According to r2SCAN meta-GGA, an excess fluorine atom in a-W2C (in one cell, at the most stable site, with nearby atoms W 2.01, W 2.16, C 2.45 Å away) (remark: a most stable site has a host atom moved to another place, and a lower one may have been missed; a learned potential made the glass) has a vibrational frequency of F in the fixed host (lowest of three modes) of 292 cm⁻¹, a vibrational frequency of F in the fixed host (middle of three modes) of 324 cm⁻¹ and a vibrational frequency of F in the fixed host (highest of three modes) of 511 cm⁻¹.
According to r2SCAN meta-GGA, a Zn atom (bonded to 4 O; 2.87 Å from the defect) at interstitial H (charge -1; as H on metal; nearest metals Zn at 1.8 Å, In at 2.0 Å, In at 2.1 Å, Zn at 2.9 Å and Zn at 2.9 Å) in amorphous oxide of In and Zn in the atomic ratio 1:2 (remark: such values missed their lab check; a learned potential made the glass; usually not the lowest form at this charge; includes a lasting rearrangement of the glass) has a quadrupole coupling C_Q of ⁶⁷Zn of 5.8 MHz and a field-gradient asymmetry η of 0.31.
At the ωB97X-D3(BJ) level, gaseous Sc(NH2)(OiPr)2⁺ (doublet, cation of: amidodiisopropoxoscandium) shows a Hirshfeld charge on the Sc atom of 0.91 e, a Hirshfeld charge on the amido ligand of 0.33 e, a Hirshfeld charge on each isopropoxo ligand of -0.12 e, a Hirshfeld spin population on the Sc atom of 0.04, a Hirshfeld spin population on the amido ligand of 0.95 and a Hirshfeld spin population on each isopropoxo ligand of 0.00.
According to rev-vdW-DF2//r2SCAN+rVV10, the reaction O-H* + Ta(NtBu)(NEt2)3 → O-Ta(NtBu)(NEt2)2* + HNEt2 (first ligand exchange) on hydroxylated monoclinic HfO2(001), with 7.6 bridging OH per nm² (1.06 nm² cell) (remark: r2SCAN+rVV10 missed its lab check on barriers; a lower path may exist; the path ends above the lowest product, and the step's own rise may be far lower) has an overall barrier (largest rise from any state to a later one, desorption included) of 0.87 eV.
At the r2SCAN-D4/SMD//B3LYP-D4 level, the wet-etch reaction in which aqueous OH⁻ breaks the Si-Si bond of silicon modeled as a Si(SiH3)2(OH)-SiH3 cluster (4 additional explicit water molecules, 1 M etchant, associative mechanism) (remark: this method missed its lab check; the change with temperature is unreliable) shows a log10 of the Eyring rate per bond in s⁻¹ (80 °C, 1 mol/L of etchant) of 4.5.
At the r2SCAN molecular dynamics level, a recoiling B atom in BN (hexagonal BN structure, bonded to 3 N, 192-atom cell at 0 K, at r2SCAN+rVV10's lattice, kicked along [1 -0.49 -0.51 -0.02], 31° from pointing at a bonded neighbour, on a line that passes 0.1 Å from the B atom 2.5 Å ahead, one trajectory after a recoil of 67.5 eV) shows a distance of the struck atom from its site (at 22.55 fs) of 1.88 Å, a distance of the struck atom from its site (at 33.96 fs) of 1.75 Å, a distance of the struck atom from its site (at 50.72 fs) of 1.06 Å, a distance of the struck atom from its site (at 76.82 fs) of 1.07 Å, a distance of the struck atom from its site (at 115.81 fs) of 1.20 Å and a distance of the struck atom from its site (at 171.32 fs) of 1.24 Å.
According to DFT (PBEsol), the band of the rock of NH2 bonded to Hf and Si (mixed with the twist of NH2 bonded to Hf and Si; one mode per cell) at the reacting site after the step N-H* + HfCl4 → N-HfCl3* + HCl on (0001)-oriented β-Si3N4 with 6.0 NH2 and 6.0 NH surface species per nm² (A_cell = 1.5 nm²) (remark: not checked against measurements; the product may have lower forms; rough, from few k-points) has an infrared intensity (per cell, summed over both in-plane directions) of 190 km/mol.
According to r2SCAN on HSE06 geometries, the Si_Al-Ca_Al complex in corundum (alumina) (charge +1, spin 1/2, about C1 symmetry, nucleus: Ca with 6 O at 2.06 to 2.36 Å, part of the defect, 4.07 Å from the atom with the most spin) has a quadrupole coupling eQVzz/h of ⁴³Ca of -4.97 MHz and a net spin on the atom (in its Voronoi cell) of 0.015 electrons.
At the DD-PBE0 on HSE06 geometries level, the B_Al-B_Al complex in wurtzite aluminum nitride (space group P63mc) (charge +1, spin 1/2, about C1 symmetry, nucleus: Al with 4 N at 1.88 to 1.93 Å, 4.29 Å from the atom with the most spin) shows a quadrupole coupling eQVzz/h of ²⁷Al of 2.22 MHz and a net spin on the atom (in its Voronoi cell) of 0.011 electrons.
According to PBEsol on HSE06 geometries, the Va_Ga-Te_As complex in zinc-blende gallium arsenide (space group F-43m) (charge 0, spin 1, about C3v symmetry, nucleus: As with 4 Ga at 2.45 to 2.48 Å, 4.12 Å from the atom with the most spin, mean of 6 alike) (remark: the ground state is unsure; probably depends on the cell's size) has a quadrupole coupling eQVzz/h of ⁷⁵As of 10.2 MHz and a net spin on the atom (in its Voronoi cell) of 0.041 electrons.
At the RPBE//rev-vdW-DF2 level, Ru(Me-amd) adsorbed on Ru(10-15) precovered with 13.3 O per nm² (1.35 nm² cell, Me-amd: N,N'-dimethylacetamidinate) (remark: the same calculation in rev-vdW-DF2 missed its lab check on clean surfaces; the layer rearranges into a higher form than its reference, and a lower one may exist; the search may have missed a lower arrangement of the layer; it binds differently on the clean surface) shows a change in adsorption energy from the clean surface (positive if weaker) of 1.96 eV.
According to rev-vdW-DF2, CH4 adsorbed on the Si-terminated NbSi2(10-12) surface precovered with 15.6 Si atoms/nm² (lateral cell area: 1.53 nm²) (remark: an adsorbed state may be short-lived; the layer has a lower arrangement that the search missed; the layer is metastable) has a net Bader charge on the adsorbate of -0.03 e, a work function change on adsorption of -0.03 eV and a highest harmonic wavenumber of the adsorbate of 3050 cm-1.
According to HISS, a Si dangling bond (backed by two N and one O) with added O near the interface of Si4O5N2 on Si(001) (4.1 Å into the a-Si4O5N2 from interface 1) (remark: one site in one model; the site was built around H, so may be tight; a lower structure may be missing; the passivant also bonds to other atoms; its rebonding leaves an atom further out short of a bond; not checked against measurements) has a passivation reaction energy (negative if exothermic) exchanging atoms with O2 molecules (Fermi level at mid-gap of Si) of -4.00 eV and a passivation reaction energy (negative if exothermic) from H2O, releasing H2 (Fermi level at mid-gap of Si) of -1.24 eV.
At the HSE06 hybrid DFT level, the Si_Hf-F_O complex in hafnium silicate (HfSiO4) (space group I41/amd) (charge 0, spin 1/2, about C1 symmetry, nucleus: F with 1 Si at 1.62 Å and 1 Hf at 2.43 Å, part of the defect, 2.78 Å from the atom with the most spin) (remark: in a test radical the isotropic part was over 25% off the all-electron value) shows an isotropic ¹⁹F hyperfine coupling a of 243 MHz and an axial ¹⁹F hyperfine coupling b (A∥ = a + 2b) of 20.3 MHz.
According to HSE06 band edges on the r2SCAN+rVV10 line-up, a parallel-plate capacitor of wurtzite-type Al0.67Sc0.33N(0001) with both Mo(110) plates grounded (8 cation planes thick, ordered alloy with zigzag chains of the rarer cation, bcc Mo strained to fit the film, abrupt single-domain model, with Al in place of all the outermost cations at its top interface, polarized toward the top interface) (remark: this method missed its lab check) has an electron barrier (interface that the polarization points away from) of 1.27 eV, an electron barrier (interface that the polarization points toward) of 1.70 eV, a hole barrier (interface that the polarization points away from) of 2.92 eV and a hole barrier (interface that the polarization points toward) of 2.49 eV.
According to PBEsol ΔSCF on r2SCAN+rVV10 geometries, a C atom (in C6H17HfN2Se; bonded to 3 H and N; one of 2 alike) of the adsorbed product of the step O-Hf(NEtMe)3* + H2Se → O-Hf(NEtMe)2(SeH)* + HNEtMe (earlier: Hf(NEtMe)4 binds at O-H and loses NEtMe as HNEtMe) on α-cristobalite SiO2(101) with 4.9 single silanols per nm² (coverage 0.61 per nm²) (remark: not checked against measurements; the product may have lower forms) has a core-level C 1s binding-energy shift (relative to C bonded to 3 H and N in gaseous Hf(NEtMe)4, a mean over 4 such atoms) of -0.18 eV.
According to G0W0@ωB97X-D3(BJ)//ωB97X-D3(BJ), gaseous C6H5Cl (name: chlorobenzene) has a binding energy of occupied level 1 (counted from the highest, with levels of like energy grouped) of 9.2 eV, a binding energy of occupied level 2 (counted from the highest, with levels of like energy grouped) of 9.7 eV, a binding energy of occupied level 3 (counted from the highest, with levels of like energy grouped) of 11.6 eV, a binding energy of occupied level 4 (counted from the highest, with levels of like energy grouped) of 12.0 eV, a binding energy of occupied level 5 (counted from the highest, with levels of like energy grouped) of 12.9 eV and a binding energy of occupied level 6 (counted from the highest, with levels of like energy grouped) of 13.6 eV.
According to PBE0-D3(BJ) on r2SCAN+rVV10 geometries, the reaction S-S + CH3OH → S-OCH3 + H-S of one molecule with one S-S bond in amorphous GeS2 (mean over 3 typical bonds) (remark: the same calculation in r2SCAN+rVV10 missed its lab check on reaction energies; a learned potential made the glass) has a reaction energy (from the free gas and the empty glass, negative if favourable) of 0.77 eV.
According to PW6B95-D3(BJ)//ωB97X-D3(BJ), the reactant-side complex along the gas-phase abstraction path from ScBr3 + GeH3 to ScBr2 + GeH3Br (doublet spin state) (remark: not checked against measurements) has an enthalpy at 298 K relative to the separated reactants of -57.2 kJ/mol.
At the HSE06 hybrid DFT level, the Mo_Ge defect in argutite (germanium dioxide) (charge +1, spin 1/2, about D2h symmetry, nucleus: Mo with 6 O at 1.92 to 1.94 Å, part of the defect and with the most spin) (remark: transition-metal guests' couplings missed their lab check; the orbital term is left out, and may be large) shows a principal ⁹⁵Mo hyperfine value (smallest in size) of 18.0 MHz, a principal ⁹⁵Mo hyperfine value (middle in size) of 31.8 MHz, a principal ⁹⁵Mo hyperfine value (largest in size) of 128 MHz and a core-polarization part of the isotropic ⁹⁵Mo hyperfine coupling of 18.9 MHz.
At the r2SCAN+rVV10 level, the reaction B-O + H2S → B-SH + H-O of one molecule with one B-O bond in BPSG with an atomic ratio B:P:Si = 3:2:14 (modeled as Si28B6P4O75) (at one 1.36 Å bond picked for a low product, with the attacked B bonded to 3 O, and the leaving O to 1 B and 1 Si at an angle of 149° to the bond, in the product) (remark: the glass is a bond-switching model; other bonds change too) shows a distance from the attacked B to the leaving O of 3.29 Å, a distance from the attacked B to the molecule's S of 1.80 Å, a distance from the molecule's S to the transferred H of 4.35 Å and a distance from the leaving O to the transferred H of 0.98 Å.
According to r2SCAN+rVV10, an Al atom (bonded to 3 H and N) of intact adsorbed AlH3(NMe3) on (2×2)-O_fcc/Ir(111) at θ_O = 0.25 (surface coverage 0.98 nm⁻²) (remark: at best metastable, as a reacted form is lower) has a bond length Al-H of 1.60 Å, a bond length Al-N of 2.08 Å and a height above the adsorbate-free surface's top heavy atom of 4.6 Å.
According to TASK, substitutional titanium (Ti_Al) near the interface in an amorphous Al2O3-on-InGa3Zn2O8 stack, both layers amorphous (0.0 Å deep in the a-InGa3Zn2O8 layer measured from interface 1, bonded to 5 O) (remark: one site in one model; shallow levels aren't counted) has a stable charge across the gap of amorphous InGa3Zn2O8 of 1 e.
According to r2SCAN+rVV10, NH2 on 1 ML OH-capped Si(111) (one OH atop each top Si) (molecular adsorption, coverage 0.87 nm⁻²) (remark: not checked against measurements; an idealized termination) has an adsorption energy (negative if bound) of -1.90 eV.